Calculated properties

Within r2SCAN on r2SCAN+rVV10 geometries, a free-standing (001) slab of monoclinic (P21/c) Hf0.5Zr0.5O2 with 6 cation layers (Hf and Zr on alternating planes, 2×1 lateral cell, bare faces, 2 Lu_Hf + 1 V_O in each 53 Å² cell, dopants in the outermost cation plane of the face that had the lower vacuum level prior to doping) (remark: not checked against measurements) is found to have an E_sol, Lu from bixbyite Lu2O3, monoclinic HfO2 given off of 0.040 eV per Lu and a change with doping in E_vac(high) − E_vac(low), with high and low denoting the faces as ranked before doping of 0.40 eV. Within r2SCAN on r2SCAN+rVV10 geometries, a free-standing (001) film of 6 cation layers cut from monoclinic (P21/c) ZrO2 (2×1 cell, bare, doped with 2 Lu for Zr and 1 O vacancy per 54 Å² cell, dopants in the outermost cation layer) (remark: not checked against measurements) is found to have an E_sol, Lu from bixbyite Lu2O3, monoclinic ZrO2 given off of 0.175 eV per Lu and a Δ(E_vac,near − E_vac,far) on doping (faces near to and far from the dopants) of -0.89 eV. Within PBEsol on r2SCAN+rVV10 geometries, a freestanding rutile-type TiO2 (P42/mnm) nanosheet with (110) faces and a thickness of 6 cation layers ((2×1) surface supercell, unpassivated, 2 Lu_Ti + 1 V_O per 38 Å², dopants in the top cation layer) (remark: not checked against measurements) is found to have a solution energy (taking up bixbyite Lu2O3 and giving off rutile TiO2) of 0.548 eV per Lu and a Δ(E_vac,near − E_vac,far) on doping (faces near to and far from the dopants) of -0.53 eV. a free-standing (001) film of 6 cation layers cut from polar orthorhombic (Pca21) HfO2 (polar axis c, 1×2 cell, with 2 × (OH⁻ added on the positive face and H⁺ added on the negative face), doped with 2 Lu for Hf and 1 O vacancy per 52 Å² cell, dopants in the outermost cation layer at the polarization's negative face) was studied in PBEsol on r2SCAN+rVV10 geometries (remark: not checked against measurements), where its E_sol, Lu from bixbyite Lu2O3, monoclinic HfO2 given off equals -0.281 eV per Lu.